Computed values

crystal & system & method & remark & initial-state indium 1s core-electron binding energy minus its mean value in the film without defects [eV] & initial-state indium 1s core-electron binding energy minus that of the same atom without the defect [eV] \\
\hline
In-Zn-O in the amorphous phase (In:Zn at. ratio 1:3) & In atom (bonded to 6 O; 3.39 Å from the defect) at an O vacancy holding two H (charge 0; as two H on metals; the missing O was bonded to 1 In and 3 Zn; nearest metals Zn at 2.1 Å, Zn at 2.1 Å, Zn at 2.3 Å, In at 2.3 Å and Zn at 3.2 Å) & r²SCAN & not checked against measurements; a learned potential made the glass; with the core hole its sign may differ & -0.22 & -0.08 \\
amorphous InGaZnO$_{4}$ quenched at 270 K/ps & In atom (bonded to 5 O and 1 H; to 6 O without the defect; 1.97 Å from the defect) at an O vacancy holding one H (charge +1; as H on metal; the missing O was bonded to 2 In and 2 Ga; nearest metals Ga at 1.8 Å, In at 2.1 Å, Ga at 2.3 Å, In at 2.5 Å and In at 3.6 Å) & r²SCAN & not checked against measurements; a learned potential made the glass; without the cell's charged background, about 0.2 eV higher per unit of positive charge; with the core hole its sign may differ & 0.05 & 0.50 \\
In-Zn-O in the amorphous phase (In:Zn at. ratio 1:5) & In atom (bonded to 6 O; 3.82 Å from the defect) at an O vacancy (charge 0; the missing O was bonded to 3 In; nearest metals In at 1.8 Å, In at 1.9 Å, In at 2.3 Å, Zn at 3.1 Å and Zn at 3.2 Å) & r²SCAN & not checked against measurements; a learned potential made the glass; with the core hole its sign may differ & -0.22 & 0.05 \\
In-Ga-Zn oxide (amorphous, 3:1:2 metal atomic ratio) & In atom (bonded to 6 O; 2.62 Å from the defect) at interstitial H (charge -1; as H on metal; nearest metals Zn at 1.7 Å, Ga at 1.8 Å, In at 2.6 Å, Ga at 3.2 Å and Zn at 3.2 Å) & r²SCAN & not checked against measurements; a learned potential made the glass; usually not the lowest form at this charge; without the cell's charged background, about 0.2 eV higher per unit of positive charge; with the core hole its sign may differ & 0.13 & -0.07 \\
In-Ga-Zn oxide (amorphous, 5:1:3 metal atomic ratio) & In atom (bonded to 6 O; 3.99 Å from the defect) at an O vacancy (charge +2; the missing O was bonded to 2 In, 1 Ga and 1 Zn; nearest metals In at 2.3 Å, In at 2.3 Å, Zn at 2.5 Å, Ga at 2.9 Å and In at 3.3 Å) & r²SCAN & not checked against measurements; a learned potential made the glass; the structure isn't a minimum in HSE06; includes a lasting rearrangement of the glass; without the cell's charged background, about 0.2 eV higher per unit of positive charge; with the core hole its sign may differ & 0.05 & 0.17 \\
amorphous form of In$_{2}$O$_{3}$ & In atom (bonded to 6 O; 2.81 Å from the defect) at an O vacancy (charge +2; the missing O was bonded to 4 In; nearest metals In at 1.9 Å, In at 2.3 Å, In at 2.6 Å, In at 2.8 Å and In at 3.0 Å) & r²SCAN & not checked against measurements; a learned potential made the glass; without the cell's charged background, about 0.2 eV higher per unit of positive charge; with the core hole its sign may differ & 0.26 & -0.01 \\
In-Ga-Zn oxide (amorphous, 1:1:2 metal atomic ratio) & In atom (bonded to 4 O and 1 H; to 4 O without the defect; 1.90 Å from the defect) at interstitial H (charge -1; as H on metal; nearest metals Zn at 1.7 Å, In at 1.9 Å, Ga at 2.9 Å, Zn at 3.4 Å and Zn at 3.5 Å) & r²SCAN & not checked against measurements; a learned potential made the glass; usually not the lowest form at this charge; without the cell's charged background, about 0.2 eV higher per unit of positive charge; with the core hole its sign may differ & 0.39 & -0.08 \\
amorphous In-Ga-Zn oxide (In:Ga:Zn = 2:2:1) & In atom (with a share of the trapped electrons; neighbours O at 2.10, 2.15, 2.21 and 2.53 Å; nearest metal In at 2.83 Å; 4.74 Å from the defect) at interstitial H (charge -1; as a hydroxyl; nearest metals Ga at 2.4 Å, In at 2.6 Å, In at 2.7 Å, In at 3.2 Å and In at 3.2 Å) & r²SCAN & not checked against measurements; a learned potential made the glass; metals trap two of the electrons, and in HSE06 such forms are almost never as stable as charge +1; includes a lasting rearrangement of the glass; without the cell's charged background, about 0.2 eV higher per unit of positive charge; with the core hole its sign may differ & 0.09 & 0.18 \\